Task: estimate the RPBE on rescaled r2SCAN geometries result for a free-standing 3.1 nm thick (111) film of Cu (copper) [No. 225] (15 atomic planes, ordered array of 9 H adatoms per nm² on the upper surface, at 300 K, current flow in the [1-21] direction) (remark: not checked against measurements).
Answer: ballistic electrical conductance per unit width with a rigid -0.2 eV shift of the Fermi level 36.4 G₀/nm, ballistic electrical conductance per unit width with a rigid -0.1 eV shift of the Fermi level 35.8 G₀/nm, ballistic electrical conductance per unit width with a rigid +0.1 eV shift of the Fermi level 33.7 G₀/nm and ballistic electrical conductance per unit width with a rigid +0.2 eV shift of the Fermi level 33.6 G₀/nm